{"compound": "CoPd5CuGaS2", "space_group": "I-4m2", "method": "DFT (r2SCAN)", "energy of formation [eV per atom]": -0.28}
{"compound": "GaAlO2", "space_group": "R-3m", "method": "DFT (r2SCAN)", "energy of formation [eV per atom]": -2.41}
{"compound": "Zn3Ge3N4", "space_group": "Pc", "method": "DFT (r2SCAN)", "energy of formation [eV per atom]": -0.20}
{"compound": "NiFeAl2S5 (nickel iron aluminum sulfide)", "space_group": "C2", "method": "r2SCAN+rVV10", "energy of formation [eV per atom]": -0.87}
{"compound": "CoMnN", "space_group": "P4/mmm", "method": "DFT (r2SCAN)", "energy of formation [eV per atom]": -0.25}
{"compound": "InGe3N3", "space_group": "P21/m", "method": "DFT (r2SCAN)", "energy of formation [eV per atom]": -0.05}
{"compound": "MnSc2HfSe6", "space_group": "P63/mcm", "method": "r2SCAN+rVV10", "energy of formation [eV per atom]": -1.47}
{"compound": "RhPd2 intermetallic", "space_group": "P-3m1", "method": "DFT (r2SCAN)", "energy of formation [eV per atom]": 0.03}